Q: What does HSE06 on r2SCAN geometries give for a Ga atom (bonded to 4 O at 1.80 to 1.89 Å) (the higher in coupling of 2 such) in a-InGaZnO (In:Ga:Zn = 2:2:1) (melt-quench model no. 4, without defects) (remark: such values missed their lab check; a learned potential made the glass)?
A: The C_Q(⁷¹Ga) is -17.3 MHz.

Q: What does HSE give for the V_Al–Hᵢ pair in alpha-Al₂O₃ (charge 0, spin 1, about C1 symmetry, nucleus: O with 4 Al at 1.86 to 2.05 Å, 4.7 Å from the atom with the most spin) (remark: the ground state is unsure)?
A: The isotropic hyperfine interaction with the oxygen-17 nucleus is -15.6 MHz, the oxygen-17 anisotropic hyperfine constant b, defined by A∥ = a + 2b is -12.2 MHz, the e²qQ/h for ¹⁷O is 3.40 MHz, the η_EFG is 0.75, the net spin within the atom's Voronoi cell is 0.140 electrons and the integrated s spin density inside the atomic PAW sphere is 0.005 electrons.

Q: What does LC-ωPBE-D3(BJ)/SMD//B3LYP-D4 give for the oxidative attack of H₂O₂ on the In–P bond of the InCl₂(H₂O)–PH₂ cluster model of InP in water (alternative path (not the lowest found) via multi-step oxidation, 3 extra explicit waters, 1 M etchant) (remark: this method missed its lab check; the metal has fewer neighbors than in many solids, so may react far more easily than its film; the metal may hold too few waters; ωB97M-V's barriers on metals are below measured ones)?
A: The maximum Gibbs energy rise from the reactants or any minimum to a later transition state at 25 °C is 136.3 kJ/mol.

Task: estimate the HSE result for Ag on Hf's site in monoclinic HfO2 in P21/c (in its lowest form at each charge) (remark: the supercell may bias an open shell's anisotropy; not checked against measurements).
Answer: ∂E^f/∂ε_biax, (001) plane, tensile ε > 0, q = -2, EF = VBM -239 meV/% and strain coefficient of the formation energy for uniaxial stress along [100], tension positive, charge state q = -2, EF = VBM -97 meV/%

Q: What does harmonic transition-state theory on RPBE//rev-vdW-DF2 give for the reaction CH3C(N)NC* → CH3CN* + CN* on Al/Co-terminated CoAl(110)?
A: The log10(k_rev/s⁻¹) at 300 °C, per site at unit coverages is 1.9.

Task: estimate the HSE result for the W_In–V_In pair in monoclinic InGaZnO₄ (indium gallium zinc oxide) in P2/m (Ga and Zn ordered in rows, charge +2, spin 1, on the In site with 6 O at a mean 2.19 Å and the In site with 6 O at a mean 2.19 Å, about C2 symmetry, nucleus: O with 1 Zn at 2.04 Å and 2 In at 2.20 to 2.22 Å, with the most spin, mean of 2 alike).
Answer: isotropic hyperfine interaction with the oxygen-17 nucleus -23.7 MHz, oxygen-17 anisotropic hyperfine constant b, defined by A∥ = a + 2b -65.0 MHz, e²qQ/h for ¹⁷O -14.3 MHz, η_EFG 0.04, net spin within the atom's Voronoi cell 0.908 electrons and integrated s spin density inside the atomic PAW sphere 0.013 electrons

Task: estimate the r2SCAN+rVV10 result for (benzene)(1,3-cyclohexadiene)ruthenium adsorbed on a full inhibitor layer of acetylacetone (enol) (bound by Hacac → C5H7O2* + ½ H2; 3.4 per nm²), less one molecule per cell, on bare TiN(100) slab (simulation cell cross-section 1.78 nm²) (remark: not checked against measurements; its electronic state is in doubt).
Answer: ΔE_ads for the molecularly adsorbed state (negative = stable) -0.62 eV

Q: What does BEEF-vdW on rescaled rev-vdW-DF2 geometries give for Br substituting for one Ni atom at a depth of 4.0 Å in Ni/Si-terminated NiSi(111) (b < a < c setting) (remark: the same calculation in rev-vdW-DF2 missed its lab check on pure metals; metastable, as a structure with a displaced host atom lies over 1 eV lower)?
A: The E_sub (Br from HBr(g) − ½ H₂(g), Ni to FM bulk Ni) is 5.43 eV.

Q: What does HSE06 on r2SCAN geometries give for an O atom (bonded to 3 In at 2.02 to 2.23 Å) in a-InGaZnO (In:Ga:Zn = 3:1:2) (melt-quench model no. 6, without defects) (remark: such values missed their lab check; a learned potential made the glass)?
A: The ¹⁷O quadrupole coupling constant (C_Q) is 4.52 MHz.

Task: estimate the HISS + one-dimensional multiphonon theory with HSE06 coupling result for the As_O defect in β-Ga₂O₃ in C2/m (3-coordinate O site, mean O–Ga bond length 1.87 Å, spin-only moments 1 μB (charge +2) and 0 μB (charge +1), charge +2 in a higher-lying local minimum) (remark: one charge is never the lowest (negative U); the host also self-traps holes; from an extrapolated curve; the repulsion is overstated; such values missed their lab check badly, and real capture can be far faster).
Answer: direct multiphonon-emission cross section for valence-band hole capture at 300 K, q = +1 1.5e-20 cm²

Q: What does rev-vdW-DF2 give for the bond scission of adsorbed AlH₂F that gives AlHF* and H* on rhodium (111)?
A: The breaking Al-H bond distance at the TS is 2.42 Å, the magnitude of the TS imaginary frequency with the slab atoms held fixed is 358 1/cm and the net Bader charge of the adsorbate at the transition state is 0.96 e.

Task: estimate the harmonic transition-state theory on rev-vdW-DF2 result for the reaction RuH2(PF3)4* + H* → RuH(PF3)4* + H2* on Al-terminated RuAl(100) (remark: this method missed its lab check on barriers).
Answer: log10 of the site-normalized forward rate constant in s⁻¹ at unit coverages, 200 °C 12.1, log10 of the site-normalized forward rate constant in s⁻¹ at unit coverages, 300 °C 12.1, log10 of the site-normalized forward rate constant in s⁻¹ at unit coverages, 400 °C 12.2 and log10(k_rev/s⁻¹) at 300 °C, per site at unit coverages 2.2